DFT results

1. reaction W(C6H6)* → W(cyclo[CCHCHCHCHCH])* + H* on W(110): harmonic transition-state theory on rev-vdW-DF2 (remark: this method missed its lab check on barriers; an adsorbate's ring lies on the surface, and has nearly left its metal) log10 k_f(200 °C) in s⁻¹ 5.7, log10 k_f(300 °C) in s⁻¹ 7.1, log10 k_f(400 °C) in s⁻¹ 8.0, log₁₀(k_−1/s⁻¹), reverse step, per site with θ = 1 for each reacting adsorbate, T = 300 °C 1.5